DFT results

Within DFT (PBEsol), orthorhombic PbCs2BrI3 (space group Immm) (+1.6% biaxial strain parallel to (001)) is found to have an energy relative to the unstrained structure of 2.582 meV/atom and a ⟨σ∥⟩ (tension positive) of 0.502 GPa.